DFT results

When Hg2SiTe4 (I-42m, tetragonal) is calculated with r2SCAN, the mass density is 6.429 g/cm3, the mean distance to the closest neighbouring atom is 2.620 Å, the unit-cell edge length a is 6.513 Å, the cell length c is 11.44 Å and the avg. NN distance at the Hg site (4 neighbors) is 2.850 Å.